Simulation summary

rev-vdW-DF2 gives PtSSe (Se-Pt-S from the top) on PtS$_2$ in the AbC BcA stacking (stacking listed bottom to top, anions in uppercase, layers strained to a common in-plane lattice constant) (remark: not checked against measurements) a valence band edge E$_v$ relative to the vacuum above the top surface of -5.347 eV and a CBM energy referenced to the top-surface vacuum level of -4.403 eV.
r²SCAN molecular dynamics predicts that the recoil ejection of F from the surface of originally bare monoclinic HfO$_2$($\bar{1}$11) on which O has been replaced by 2 F at 0.8 per nm² (single recoil event of 7.889 eV, outermost F knocked outward at 0° to the surface normal, 3 F-Hf bonds to the substrate, 1.31 nm² supercell at 0 K) has a kinetic energy of the fluorine atom's motion normal to the surface at 6.15 fs into the trajectory of 6.89 eV, a kinetic energy of the fluorine atom's motion normal to the surface at 12.93 fs into the trajectory of 5.41 eV, a kinetic energy of the fluorine atom's motion normal to the surface at 19.24 fs into the trajectory of 4.40 eV, a kinetic energy of the fluorine atom's motion normal to the surface at 27.68 fs into the trajectory of 3.53 eV, a kinetic energy of the fluorine atom's motion normal to the surface at 37.01 fs into the trajectory of 2.93 eV and a kinetic energy of the fluorine atom's motion normal to the surface at 45.41 fs into the trajectory of 2.59 eV.
DFT-r2SCAN predicts that (100) cleavage through a layer of substitutional Sc on Mo sites in Mo (space group Im$\bar{3}$m, #229) (scandium sheet concentration 2.52/nm², equivalent to 1 in every 4 primitive planar cells, neutral supercell, split at an interlayer distance of 1.58 Å) (remark: r2SCAN probably overstates the clean faces' magnetism) has a largest local moment μ$_{max}$ for a cleavage gap opened by 2.2 Å without relaxation of 0.83 Bohr magnetons and a largest site magnetic moment with the two halves moved rigidly far apart of 1.09 Bohr magnetons.
r²SCAN ΔSCF on r²SCAN+rVV10 geometries predicts that a surface Si atom (bonded to F and 2 N, and to O of the adsorbate; 1.1 Å below the adsorbate-free surface's top heavy atom) beside adsorbed atomic O on β-Si$_3$N$_4$ (0001) surface holding 6.0 F atoms and 6.0 NH species per nm² (surface coverage 0.67 nm⁻²) (remark: its lab check passed, but had no case like this; a bond of the surface opens) has an E$_B$(Si 2p3/2) (adsorbate-free surface E$_{vac}$ = 0, calibrated to one experimental line) of 107.72 eV, a ΔE$_B$(Si 2p3/2) relative to the substrate line of 0.93 eV, an initial-state contribution to the Si 2p3/2 core-level shift relative to the substrate peak of 0.44 eV and a final-state component of the Si 2p3/2 CLS (referenced to the substrate line) of 0.49 eV.